First-principles data

When La2CCl2 [#164] is calculated with PET-OMat-S+D3(BJ) (machine-learned potential), the bulk modulus K is 37 GPa. When CaZn2O3 [#59] is calculated with PET-OMat-S (machine-learned potential), the bulk modulus K is 109 GPa.